r²SCAN + Boltzmann transport with a constant mean free path run on Nb₅B₆ (space group Cmmm, orthorhombic), r2SCAN structure, axes a < c < b (remark: this method missed its lab check) finished: 1/(e·abs(mean R_H)) at 295 K = 2.17 ×10²² cm⁻³, ratio of Hall mobility to mean free path (in nm) at 295 K = 2.28 cm²/Vs
LAK + Boltzmann transport with a constant mean free path run on LuPtIn (space group P-62m), r2SCAN structure (remark: the same calculation in r2SCAN missed its lab check; so anisotropic that a polycrystal's value can lie far from the mean) finished: 1/(e·abs(mean R_H)) at 295 K = 2.06 ×10²² cm⁻³, ratio of Hall mobility to mean free path (in nm) at 295 K = 2.05 cm²/Vs
r²SCAN + Boltzmann transport with a constant mean free path run on B19 WIr, r2SCAN structure, axes b < a < c (remark: this method missed its lab check) finished: 1/(e·abs(mean R_H)) at 295 K = 4.37 ×10²² cm⁻³, ratio of Hall mobility to mean free path (in nm) at 295 K = 1.89 cm²/Vs
LAK + Boltzmann transport with a constant mean free path run on Heusler ScCu2Ga (space group Fm-3m), r2SCAN structure (remark: the same calculation in r2SCAN missed its lab check) finished: 1/(e·abs(mean R_H)) at 295 K = 2.30 ×10²² cm⁻³, ratio of Hall mobility to mean free path (in nm) at 295 K = 1.98 cm²/Vs
HSE06 + Boltzmann transport with a constant mean free path run on SrGaSn (space group P63/mmc), r2SCAN structure (remark: the same calculation in r2SCAN missed its lab check; so anisotropic that a polycrystal's value can lie far from the mean) finished: 1/(e·abs(mean R_H)) at 295 K = 0.288 ×10²² cm⁻³, ratio of Hall mobility to mean free path (in nm) at 295 K = 2.85 cm²/Vs
PBEsol + Boltzmann transport with a constant mean free path run on Sb (space group Pm3̄m, cubic), r2SCAN structure (remark: the same calculation in r2SCAN missed its lab check; without dispersion, so weakly bound layers or chains may lie too far apart; the lattice has imaginary phonons at 295 K in one or more functionals) finished: 1/(e·abs(mean R_H)) at 295 K = 63.4 ×10²² cm⁻³, ratio of Hall mobility to mean free path (in nm) at 295 K = 0.143 cm²/Vs
LAK + Boltzmann transport with a constant mean free path run on Zr₂Sb (space group I4/mmm, tetragonal), r2SCAN structure (remark: the same calculation in r2SCAN missed its lab check; so anisotropic that a polycrystal's value can lie far from the mean) finished: 1/(e·abs(mean R_H)) at 295 K = 2.11 ×10²² cm⁻³, ratio of Hall mobility to mean free path (in nm) at 295 K = 1.70 cm²/Vs
HSE06 + Boltzmann transport with a constant mean free path run on beta1-Cu₃Al, r2SCAN structure (remark: the same calculation in r2SCAN missed its lab check; the lattice has imaginary phonons at 295 K in one or more functionals) finished: 1/(e·abs(mean R_H)) at 295 K = 13.0 ×10²² cm⁻³, ratio of Hall mobility to mean free path (in nm) at 295 K = 0.677 cm²/Vs
PBEsol + Boltzmann transport with a constant mean free path run on B2 ScCu, r2SCAN structure (remark: the same calculation in r2SCAN missed its lab check) finished: 1/(e·abs(mean R_H)) at 295 K = 10.7 ×10²² cm⁻³, ratio of Hall mobility to mean free path (in nm) at 295 K = 0.604 cm²/Vs
PBEsol + Boltzmann transport with a constant mean free path run on In₂Bi (space group P6₃/mmc, hexagonal), r2SCAN structure (remark: the same calculation in r2SCAN missed its lab check; without dispersion, so weakly bound layers or chains may lie too far apart) finished: 1/(e·abs(mean R_H)) at 295 K = 1.58 ×10²² cm⁻³, ratio of Hall mobility to mean free path (in nm) at 295 K = 3.04 cm²/Vs
HSE06 + Boltzmann transport with a constant mean free path run on TlBi₂ (space group P6/mmm, hexagonal), r2SCAN structure (remark: the same calculation in r2SCAN missed its lab check; without dispersion, so weakly bound layers or chains may lie too far apart; the lattice has imaginary phonons at 295 K in one or more functionals) finished: 1/(e·abs(mean R_H)) at 295 K = 3.41 ×10²² cm⁻³, ratio of Hall mobility to mean free path (in nm) at 295 K = 1.75 cm²/Vs
r²SCAN with spin–orbit coupling + Boltzmann transport with a constant mean free path run on Zr₅Ge₃ (space group P6₃/mcm, hexagonal), r2SCAN structure (remark: the same calculation in r2SCAN missed its lab check) finished: 1/(e·abs(mean R_H)) at 295 K = 3.18 ×10²² cm⁻³, ratio of Hall mobility to mean free path (in nm) at 295 K = 0.771 cm²/Vs
LAK + Boltzmann transport with a constant mean free path run on skutterudite LaRu₄Sb₁₂, r2SCAN structure (remark: the same calculation in r2SCAN missed its lab check) finished: 1/(e·abs(mean R_H)) at 295 K = 0.388 ×10²² cm⁻³, ratio of Hall mobility to mean free path (in nm) at 295 K = 4.23 cm²/Vs
PBEsol + Boltzmann transport with a constant mean free path run on CuPtAsS2 (space group Cmc21), r2SCAN structure, axes a < c < b (remark: the same calculation in r2SCAN missed its lab check; its Fermi surface is small, so slight doping could change this greatly; it has a gap, or nearly one, in some functional, so may be no metal) finished: 1/(e·abs(mean R_H)) at 295 K = 0.0586 ×10²² cm⁻³, ratio of Hall mobility to mean free path (in nm) at 295 K = 5.66 cm²/Vs
LAK + Boltzmann transport with a constant mean free path run on Zr₄CuP (space group P4/mcc, tetragonal), r2SCAN structure (remark: the same calculation in r2SCAN missed its lab check) finished: 1/(e·abs(mean R_H)) at 295 K = 5.10 ×10²² cm⁻³, ratio of Hall mobility to mean free path (in nm) at 295 K = 0.695 cm²/Vs
LAK + Boltzmann transport with a constant mean free path run on Ca4Pd4Si3 (space group C2/c), r2SCAN structure, axes b < c < a (remark: the same calculation in r2SCAN missed its lab check) finished: 1/(e·abs(mean R_H)) at 295 K = 2.62 ×10²² cm⁻³, ratio of Hall mobility to mean free path (in nm) at 295 K = 0.823 cm²/Vs